DFT results

compound  symmetry  method  result
CaBiO2Cl  P21/m  r²SCAN+rVV10  CB to CB+1 separation ΔE at the CBM k-point 0.82 eV; smallest separation ΔE_min to the next band for near-edge hole states 0.25 eV; minimum eigenvalue of the hole effective-mass tensor 1.53 m_e; hole effective mass in the heaviest direction 2.59 m_e; splitting between the spin-up and spin-down valence band maxima 0.00 eV; vertical energy spacing from the valence band edge to the next band below 0.53 eV
mercury aluminum selenide (HgAl2Se2)  R-3m  G0W0 from r²SCAN  bandgap calculated with G0W0 2.51 eV